Formula, Space group, System, Functional, Remark, Result
β-Si₃N₄, -, "vacancy–B defect pair (VN–BSi), 3-fold Si-coordinated N site, mean distance 1.73 Å, total magnetic moment 0 μB for q = +2 and 1 μB for q = +1", DFT (r2SCAN), one charge is never the lowest (negative U), mass-weighted displacement ΔQ between charge states +2 and +1 4.09 amu^½ Å; ΔR_max between charge states +2 and +1 0.52 Å
α-cristobalite SiO₂(101) slab bearing 4.9 single silanols (≡Si-OH) per square nanometer of surface, -, "band of the N-C stretch of CH2 bonded to C and N (mixed with the N-C stretch of CH3 bonded to N; the higher in wavenumber of 2 such; one mode per cell) at the reacting site after the step O-H* + Hf(NEtMe)4 → O-Hf(NEtMe)3* + HNEtMe, in-plane cell area of 1.6 nm²", r2SCAN+rVV10, not checked against measurements; the product may have lower forms, out-of-plane IR intensity per cell 25 km/mol
Si3Ge (P-4m2) with C on 1.56% of the Ge sites (1.9×10²⁰ cm⁻³), -, "ordered alloy, periodic array of neutral dopants, at the undoped r2SCAN lattice, no spin-orbit coupling", LAK on r2SCAN geometries, not checked against measurements, electron–dopant scattering potential (rms matrix element × cell volume) for states 0.40 Å⁻¹ apart and 0.20 eV from the band edge 14 eV Å³
aqueous cleavage of the Si-N bond of SiCl(OH)2-NHSiH3 (a cluster model of nitride with leftover Cl) by two HF, -, "reactants plus 3 explicit H2O, preformed etchant complex conc. 1 M, associative mechanism", DLPNO-CCSD(T)/CBS//B3LYP-D4 plus ωB97M-V/SMD solvation, this method missed its lab check, "ΔG of the reactant complex vs. separated reactants (25 °C) 32.3 kJ/mol; G(TS1) − ΣG(isolated reactants) at 25 °C (Si–F bond formation and 2 H transfers) 58.7 kJ/mol; ΔG of the first intermediate (adduct) vs. separated reactants at 25 °C 17.3 kJ/mol; relative free energy of the second transition structure (H transfer) at 25 °C, with the sum of the isolated reactants set to zero 19.0 kJ/mol; relative Gibbs energy of the adduct INT2 (25 °C, separated reactants as zero) -17.8 kJ/mol; ΔG(separated reactants → Si-N cleavage TS3) at 25 °C 4.4 kJ/mol"
the reaction CO2* → CO* + O* on Al-terminated Ni2Al3(10-11), -, -, r2SCAN+rVV10//rev-vdW-DF2, not checked against measurements, reaction energy for separately adsorbed reactants and products -1.11 eV
"2D SiGeSe₂ (SnS prototype), top Si+Se, bottom Ge+Se", -, energy-minimized from a polar starting model, HSE06 on r2SCAN+rVV10 geometries, not checked against measurements; another form is lower than the polar one, EV − E_vac(top) at 0.76 along Γ→X -5.614 eV; conduction band edge at a fraction 0.77 of the path from Γ to Y with respect to the vacuum level above the slab -3.716 eV
cubic Ga₃AlP₄, "P4̄3m, #215", "Si interstitial (Siᵢ), ordered alloy, at the chemical-potential limit that minimizes the defect formation energy, μ_Si = 0 eV referenced to the element", r2SCAN with HSE06 band edges, a lower state may be missing; the guest may have taken a host atom's site; an unsure finite-size correction; not checked against measurements, formation energy in the +4 charge state with the Fermi level at the valence band maximum 1.37 eV
a-Ga₂O₃, -, "O atom (bonded to 3 Ga at 1.85 to 1.91 Å), quenched structure 8, no defects", LAK on r2SCAN geometries, such values missed their lab check; a learned potential made the glass, oxygen-17 quadrupolar coupling C_Q 4.40 MHz
Cl₂ on an unpassivated rutile SnO₂(110) surface, -, "coverage 0.78 per nm², reacted: split into Cl (on O) and Cl (on Sn), 1 Cl-Cl bond opened", RPBE-D3//r2SCAN+rVV10, not checked against measurements; depends on the slab's thickness; other products may be lower, "ΔE_ads, reactive, from the gas phase (exothermic < 0) -1.00 eV"
"hydroxylated wurtzite ZnO(0001), with 5.6 bridging OH per nm²", -, "surface Zn atom (bonded to 4 O; 1.3 Å below the adsorbate-free surface's top heavy atom; one of 2 alike) beside the adsorbed product of the step OH* + H2S → SH* + H2O, coverage 0.92 per nm²", r2SCAN ΔSCF on r2SCAN+rVV10 geometries, "its lab check passed, but had no case like this; the slab has an unscreened polarization field; the slab's own field lowers the top's lines by roughly 0.2 eV against the substrate's; the product may have lower forms", "binding energy offset of the zinc 2p3/2 photoemission peak from the substrate's own peak 0.63 eV; Zn 2p3/2 CLS in the initial-state approximation, relative to the substrate peak 0.43 eV"
reaction Ir(MeCp)(cod)* → Ir(cod)* + (MeCp)* on Ir(211) precovered with 7.7 CO per nm², -, "1.82 nm² cell, cod: 1,5-cyclooctadiene", RPBE//rev-vdW-DF2, "no saddle, and the path may rise further; the reactant is unbound in this method, so this means little", peak energy of the proposed reaction pathway with respect to the adsorbed reactant 3.81 eV
slab of Si(110) whose top-layer atoms are each capped with one H, -, "etch step (*Si)(*SiH)2Si• + CH3F(g) → (*Si)(*SiH)2SiF + CH3(g) (the dangling bond taking F from CH3F), simulation cell of 1.25 nm²", r2SCAN+rVV10, -, ZPE correction to the activation energy from the adsorbed state -0.09 eV; ZPE correction to ETS (referenced to the separated reactants) -0.07 eV; zero-point vibrational energy (ZPVE) correction to the pre-reaction adsorption energy 0.02 eV; ΔZPE of reaction (isolated reactants to isolated products) -0.18 eV
gaseous GaH3, -, -, ωB97X-D3(BJ), -, total dipole moment 0.00 D
GaN(101̄0) surface without adsorbates, -, "recoil ejection of N from the surface, N knocked outward at 0° to the surface normal, no atom higher, 3 N-Ga bonds to the substrate, 0.99 nm² supercell at 0 K", r2SCAN molecular dynamics, not checked against measurements, estimated asymptotic outward kinetic energy of N for an initial recoil energy of 8.135 eV 0.25 eV; estimated asymptotic outward kinetic energy of N for an initial recoil energy of 8.285 eV 0.50 eV; estimated asymptotic outward kinetic energy of N for an initial recoil energy of 8.806 eV 1.25 eV; estimated asymptotic outward kinetic energy of N for an initial recoil energy of 9.95 eV 2.61 eV
bare MgO(100), -, "ordered monolayer of the sulfonic acid C4H10O3S (R-SO3H → RSO3* + H*, R = butyl, H* on a surface anion)", rev-vdW-DF2, this kind of calculation missed its lab check, "most stable coverage by energy per molecule (among 3.25, 3.79 and 4.55) 3.25 molecules/nm²"
Sn, I41/amd, "white-tin-type structure, in tension along [110], other stresses relaxed", DFT (r2SCAN), -, volumetric strain at a tensile strain of 1% 0.5 %; volumetric strain at a tensile strain of 2.5% 1.1 %; volumetric strain at a tensile strain of 5% 2.3 %; volumetric strain at a tensile strain of 7.5% 3.4 %; volumetric strain at a tensile strain of 10% 4.2 %; volumetric strain at a tensile strain of 12.5% 4.8 %
W at the Ir/TiN coincidence phase boundary with (111) planes facing each other and N-terminated TiN, -, "1.02 nm² of interface per solute atom, surface cell ratio 16:13, relative rotation 13.9°, residual TiN strain 0.8% / 0.8%", DFT (r2SCAN), "not checked against measurements; an idealized interface, with no sites tried inside the TiN", "solute free-surface segregation energy, Ir fracture surface vs bulk Ir substitutional site (negative if favourable) -0.70 eV"
the reaction Ti(CH3)Cl3* + SiCl3* → Ti(CH3)Cl2* + SiCl4* on Si/Ti-terminated C54-TiSi2(131) (axes a < b < c), -, -, harmonic transition-state theory on optB88-vdW//rev-vdW-DF2, the same calculation in rev-vdW-DF2 missed its lab check on barriers; the saddle has no imaginary mode on a rigid slab, "log10 k_fwd (s⁻¹ per site, unit coverages) at 200 °C -2.8; log10 k_fwd (s⁻¹ per site, unit coverages) at 300 °C 0.1; log10 k_fwd (s⁻¹ per site, unit coverages) at 400 °C 2.1; common logarithm of the rate constant of the back reaction in s⁻¹ per site, at 300 °C and unit coverages 12.4"
tetragonal IrO₂, "P4₂/mnm, #136", "Na on the Ir site (NaIr), chemical potentials bounded by the elemental phases or spontaneous vacancy formation, competing compounds not considered", RPBE on r2SCAN geometries, not checked against measurements, heat of solution of bulk sodium at the Ir-rich limit -0.66 eV; heat of solution of bulk sodium at the O-rich limit -2.49 eV
amorphous InGaZnO₄ slab bearing 6.9 OH per square nanometer of surface, -, "band of the Si-Cl stretch of Cl bonded to Si (the lower in wavenumber of 2 such; one mode per cell) at the reacting site after the step O-Si(SiCl3)Cl2* + H2O → O-Si(SiCl3)Cl(OH)* + HCl (earlier: Si2Cl6 binds at O-H and loses Cl as HCl; SiCl3 = trichlorosilyl), in-plane cell area of 1.2 nm²", r2SCAN+rVV10, "such values missed their lab check in r2SCAN+rVV10; one small patch, and a learned potential made the glass; the product may have lower forms", vibrational frequency in the harmonic approximation 438 cm^-1
tetragonal InAlP₂, "P4̄m2, #115", Sn on the Al site (SnAl), DFT (r2SCAN), this charge state isn't settled, "d_min(Sn–P), q = 0 2.59 Å; Sn displacement from the ideal lattice site, charge state 0 0.15 Å"
monoclinic ZrO₂, "P2₁/c, #14", "As on the O site (AsO), 3-fold Zr-coordinated O site, mean distance 2.09 Å, total magnetic moment 0 μB for q = +7 and 1 μB for q = +6", HSE06 + one-dimensional multiphonon theory, "it has rearranged away from the named sites; one charge is never the lowest (negative U); an unsure charge correction; the carrier changes its orbital on the way; one vibration describes it poorly; from an extrapolated curve; near or past the s-wave limit, so it only shows fast capture; depends on where the coupling is taken; such values missed their lab check badly, and real capture can be far faster", "direct multiphonon electron capture cross-section at 300 K, charge state +7 6.9e-14 cm²; direct multiphonon electron capture cross-section at 150 K, charge state +7 7.8e-14 cm²; direct multiphonon electron capture cross-section at 450 K, charge state +7 7.6e-14 cm²; electron trapping coefficient at 300 K via direct multiphonon emission, trap charge state +7 prior to capture 4.6e-07 cm³/s; Ea of the electron capture cross section around 300 K, defect initially in charge state +7 0.00 eV"
H interstitial in an amorphous In-Ge mixed oxide (In:Ge = 5:1 by moles of metal), -, "sample average, EF set to the CBM, μ = ½E(H₂)", HISS, "a learned potential made the glass; the activation energy is too high, to judge by measurements on In-Ga-Zn oxides", "formation energy of the most stable site plus percolation barrier for migration, charge +1 0.17 eV"
the aqueous cleavage of the Si-Sb bond of SiF3-SbH2 (a cluster model of antimony-doped silicon) by OH⁻, -, "3 further explicit waters, etchant at 1 mol/L, associative path", ωB97M-V/SMD//B3LYP-D4, this method missed its lab check, "electronic energy of the pre-reaction complex with respect to the separated reactants -19.1 kJ/mol; Eel(INT1, adduct) − Eel(separated reactants) -143.4 kJ/mol; Eel(TS2, Si–Sb cleavage) − Eel(separated reactants) -103.4 kJ/mol; electronic energy of the post-cleavage intermediate Int2 (new ligand on the central atom) relative to the separated-reactant asymptote -118.2 kJ/mol; TS3 electronic energy (H transfer, vs. free reactants) -104.6 kJ/mol; electronic energy of the third intermediate relative to the separated reactants, with the bond broken and a new group on the center -100.9 kJ/mol"
monoclinic HfO₂, -, "vacancy–W defect pair (VO–WHf), charge -1, spin 3/2, on the O site with 3 Hf at a mean 2.08 Å, about C1 symmetry, nucleus: Hf with 6 O at 2.04 to 2.25 Å, 2.95 Å from the atom with the most spin", hybrid DFT (HSE06), hardly checked against measurements for such a metal; the isotropic part lacks core polarization, ¹⁷⁷Hf HFC principal value Aii (lowest in magnitude) -14.8 MHz; intermediate-magnitude principal value of the ¹⁷⁷Hf hyperfine tensor -16.0 MHz; ¹⁷⁷Hf HFC principal value Aii (greatest in magnitude) -16.7 MHz
a-In-Zn-O (cation ratio In:Zn = 1:1), -, "Zn atom (bonded to 4 O; 3.83 Å from the defect) at interstitial H (charge +1; as a hydroxyl; nearest metals In at 2.6 Å, In at 2.7 Å, In at 2.8 Å, Zn at 3.0 Å and In at 3.1 Å)", LAK on r2SCAN geometries, such values missed their lab check; a learned potential made the glass, nuclear quadrupole coupling constant C_Q of ⁶⁷Zn -26.0 MHz
ferroelectric o-phase (Pca21) HfO₂ (001) layer between two grounded W (110) contacts, -, "8 cation planes thick, bcc W strained to fit the film, abrupt single-domain model, polarization counted from cubic fluorite, with 1/2 O added for each outermost cation at its top interface, polarized away from the top interface", RPBE on r2SCAN+rVV10 geometries, not checked against measurements; includes any change in the interface's reconstruction, "uncorrected ΔEox (stoichiometric → oxidised interface, vs. O₂ at 0 K) -3.46 eV per O added"
wurtzite-structure AlN containing 25 at.% beryllium and 25 at.% tin relative to total cations, -, "fully relaxed, one Al₂₄Be₁₂Sn₁₂N₄₈ SQS, lowest unconstrained polarization switching pathway found for 48 f.u.", r2SCAN+rVV10, not checked against measurements, ferroelectric switching energy barrier 73.5 meV per formula unit
cubic CoAl, "Pm3̄m, #221", "He bound to the Al vacancy, He neighbors: 8 Co + 6 Al, incl. vacancy formation energy, μ(He) from He(g), μ(Al) from elemental Al", r2SCAN+rVV10 on rescaled r2SCAN geometries, "not checked against measurements; run without spin, though r2SCAN would give the crystal moments", solution energy without ZPE correction 5.34 eV; heat of solution with the ZPE correction calculated in r2SCAN 5.43 eV
amorphous In-Ga oxide (In:Ga = 2:1), -, "In atom (with a share of the trapped electrons; neighbours O at 2.17, 2.23, 2.23 and 2.28 Å; nearest metal In at 3.07 Å; 5.59 Å from the defect) at interstitial H (charge -1; as a hydroxyl; nearest metals In at 2.6 Å, In at 2.6 Å, Ga at 2.8 Å, Ga at 2.9 Å and In at 2.9 Å)", DFT (r2SCAN), "not checked against measurements; a learned potential made the glass; it may ionize in a larger cell; metals trap two of the electrons, and in HSE06 such forms are almost never as stable as charge +1; includes a lasting rearrangement of the glass; without the cell's charged background, about 0.2 eV higher per unit of positive charge; with the core hole its sign may differ", "initial-state chemical shift of the In 1s binding energy from its mean in the defect-free film 0.20 eV; In 1s BE shift (initial state only, same atom, defective minus pristine) 0.63 eV"
*HN(CH₃)₂ → *N(CH₃)₂ + *H on the Co/Si-terminated CoSi₂(110) facet, -, -, harmonic transition-state theory on RPBE//rev-vdW-DF2, -, "base-10 logarithm of the forward reaction rate constant in s⁻¹ at 200 °C 1.9; base-10 logarithm of the forward reaction rate constant in s⁻¹ at 300 °C 3.9; base-10 logarithm of the forward reaction rate constant in s⁻¹ at 400 °C 5.3; common logarithm of the rate constant of the back reaction in s⁻¹ per site, at 300 °C and unit coverages 4.0; log10 of the reaction probability per gas-surface collision at 300 °C -9.7"
product complex of the gas-phase protolysis Rh(EtCp)(CO)2 + HCl → RhCl(CO)2 + EtCpH, -, singlet; EtCpH: 1-ethylcyclopentadiene, ωB97X-D3(BJ), -, "S_rel (298 K, 1 bar, separated reactants as zero) -138.2 J/(mol K); Hirshfeld charge of the first reactant fragment 0.30 e"